InSn intermetallic (space group P4/mmm, No. 123) / revPBE (remark: doubtful: the cell and its end members may not have kept one structure) / mixing energy relative to In and Sn in the I4/mmm structure: 3.161 meV per atom
In3Sn (space group I4/mmm) / MACE-MPA-0 (machine-learned potential) (remark: doubtful: the cell and its end members may not have kept one structure) / mixing energy relative to In and Sn in the I4/mmm structure: -1.655 meV per atom